formula  space group  case  theory  remark  result
N2 dissociation (N2* → 2 N*) on Rh(211) with 9.4 preadsorbed NH per nm²  -  A = 1.07 nm²  rev-vdW-DF2  this method missed its lab check on clean surfaces' barriers; the barrier may be too high, as the path starts above the reactants' lowest state; the layer rearranges into a higher form than its reference, and a lower one may exist  activation energy from the adsorbed reactant 2.75 eV; transition-state level on the energy profile, with the gas-phase reactant as zero 2.48 eV; ΔE_a,app (covered − clean), with gas-phase reference states 2.14 eV
amorphous phase of In-Ga-Zn-O with 5:1:6 cation stoichiometry  -  O atom (bonded to 4 In; 2.92 Å from the defect) at an O vacancy (charge 0; the missing O was bonded to 3 In; nearest metals In at 1.5 Å, In at 2.2 Å, In at 2.6 Å, In at 3.5 Å and Zn at 3.5 Å)  LAK on r²SCAN geometries  such values missed their lab check; a learned potential made the glass; includes a lasting rearrangement of the glass  ¹⁷O QCC (C_Q) 2.77 MHz
diffusion of the Si vacancy along the coincidence interface of tetragonal WSi2(110) with Ta-terminated WC-type TaN(0001)  -  4:9 surface unit cells, twist angle 0.2°, in-plane strain in TaN of 3.1% and 2.3%  r²SCAN  this method missed its lab check; an idealized interface  migration barrier in the easiest direction minus the bulk's, plus the segregation energy -0.52 eV
β-Ga2O3  C2/m  Cd on Ga's site, on the Ga site with 6 O neighbours at a mean 2.00 Å, net spin 1 μB at charge 0 and 0 μB at charge -1  HSE06  -  acceptor ionization energy (0/-1) 0.93 eV; (0/-1) defect level below the bottom of the conduction band 3.28 eV
reaction Ni(dmap)2* → Ni(CH3N(CH3)CH2C(CH3)O)(dmap)* + H* on Ni/Si-terminated NiSi(111) precovered with 3.9 CH3 per nm²  -  1.54 nm² cell, dmap: 1-dimethylamino-2-propoxide  optB88-vdW//rev-vdW-DF2  the same calculation in rev-vdW-DF2 missed its lab check on clean surfaces' barriers; a bond is so stretched that an adsorbate may be little more than its pieces; the barrier may be far too high, as the path may not begin at the reactant's lowest pose; the layer rearranges into a higher form than its reference, and a lower one may exist  activation energy from the adsorbed reactant 3.30 eV
amorphous phase of In-Ga-Zn-O with 2:1:1 cation stoichiometry  -  O atom (of those within 4 Å) whose 1s level changes most at an O vacancy (charge 0)  r²SCAN with half a core hole  such values missed their lab check; a learned potential made the glass; some sites may ionize in a larger cell; some sites include a lasting rearrangement of the glass  site-averaged O K-edge XANES onset energy (33 sites, 0.25 Mb cross-section criterion, 1 eV broadening, energy scale aligned with the measured ZnO peak) 531.23 eV; lowest O K-edge XAS onset energy among 33 sites (at a cross section of 0.25 Mb, broadened by 1 eV, aligned to the experimental ZnO peak) 530.36 eV; maximum O K-edge absorption onset over 33 sites (cross-section threshold 0.25 Mb, 1 eV broadening, calibrated to the measured ZnO peak) 532.05 eV; standard deviation (1σ) of the O K-edge absorption onset over 33 sites 0.42 eV; mean O K-edge absorption threshold energy over the 4 sites coordinated to 2 In and 1 Ga (defined at 0.25 Mb, 1 eV broadening, energy axis calibrated on the measured ZnO peak) 531.55 eV; mean O K-edge NEXAFS onset of the 6 sites having 2 In, 1 Ga and 1 Zn as bonded neighbours (threshold of 0.25 Mb, spectra broadened by 1 eV and calibrated to the experimental peak of ZnO) 531.55 eV
the product complex of the gas-phase ligand exchange RhHCl2 + AlH3 → RhH2Cl + AlH2Cl  -  triplet  ωB97X-D3(BJ)  -  Mayer BO of the additional intermolecular H-H bond between the reactants 0.15; sum of Hirshfeld charges on the atoms of the first reactant -0.12 e; spin density summed over the first reactant's atoms 1.84
chlorine loss from adsorbed SiClF2 (SiClF2* → SiF2* + Cl*) on the Mo/Si-terminated (110) slab of tetragonal MoSi2  -  -  RPBE//rev-vdW-DF2  -  activation energy from the adsorbed reactant 0.06 eV
Ga-Zn-O in the amorphous phase (Ga:Zn at. ratio 1:1)  -  O atom (of a hydroxyl; neighbours Ga at 1.85 Å (which has 4 O), Ga at 1.88 Å (4 O); H at 1.028 Å; 1.03 Å from the defect) at interstitial H (charge +1; as a hydroxyl; nearest metals Ga at 2.4 Å, Ga at 2.5 Å, Ga at 2.5 Å, Zn at 2.6 Å and Zn at 2.7 Å)  LAK with a full core hole on r²SCAN geometries  such values missed their lab check; a learned potential made the glass  O K-edge XAS onset shift vs. the same atom in the defect-free structure 2.57 eV; O K-edge XAS centroid shift vs. the same atom in the defect-free structure 1.48 eV
SiCl4 adsorbed on Si-terminated TaSi2(10-12) precovered with 11.8 Si per nm²  -  1.53 nm² cell  optB88-vdW//rev-vdW-DF2  the same calculation in rev-vdW-DF2 missed its lab check on clean surfaces  adsorption energy, with more negative values meaning stronger binding -0.61 eV; ΔE_ads relative to the clean surface (positive = weaker adsorption) -0.09 eV
SiOCN glass (H atomic fraction 11%, model stoichiometry Si40O40N18C10H14)  -  reaction Si-O + CH3OH → Si-OCH3 + H-O of one molecule with one Si-O bond, at one 1.68 Å bond picked for a low product, with the attacked Si bonded to 2 O, 1 N and 1 C, and the leaving O to 2 Si at an angle of 153° to the bond  r²SCAN+rVV10  not checked against measurements; the glass is a bond-switching model  ΔE(free molecule + empty glass → pre-reaction complex) -0.76 eV
unsupported 6-cation-layer slab model of the rutile (P42/mnm) SnO2 (110) surface  -  (2×1) surface supercell, unpassivated, 1 Zn_Sn + 1 V_O per 43 Å², dopants in the central layers  PBEsol on r²SCAN+rVV10 geometries  not checked against measurements  solution energy (taking up wurtzite ZnO and giving off rutile SnO2) 2.095 eV per Zn; absolute change on doping in the vacuum-level difference between the two faces 0.00 eV